Computed values

evGW@r²SCAN gives rhombohedral LiNbO3 in R3c, no. 161 a calculated E_gap of 5.98 eV. In experiments on it, the optical gap is 3.8 eV (single crystal, approximate, absorption edge at 330 nm).

PET-OMat-S (machine-learned potential) gives ScPt6Al in P4/mmm an elastic stiffness c44 of 103.8 GPa, a Poisson's ratio (Hill) of 0.334, a polycrystalline longitudinal sound velocity of 4.279 km s⁻¹, a transverse elastic wave velocity in the polycrystal of 2.135 km s⁻¹ and a Debye temperature from elastic wave velocities of 285.8 K.

TPSS gives GeSi5C2 in Amm2 a calculated E_gap of 0.00 eV.

r²SCAN gives Cs2VI3F in Immm, no. 71 (under uniaxial strain of +3% in the [010] direction, other dimensions fixed) a largest local magnetic moment (spin contribution) of 2.465 μ_B, a strain-induced change in total energy of 4.063 meV per atom and a uniaxial stress (+ tensile, − compressive) of 1.104 GPa.

HSE predicts that Zr2Cd in P63/mmc has a ΔH_f of 0.02 eV atom⁻¹.

GGA-PBEsol predicts that FrRuCl6 in R-3, no. 148 (remark: not the ground state; doubtful) has a largest local magnetic moment (spin contribution) of 1.699 μ_B.

HSEsol gives NiPt2Ag3Bi6 in R-3, no. 148 a density of states within about 0.4 eV of the Fermi energy of 0.294 states/eV per atom and an E_mix (ref. PtAgBi2 and NiAgBi2, both P-3m1) of 1.290 meV per atom.

HSE gives YScCO in P63mc a Debye temperature from elastic wave velocities of 538.8 K.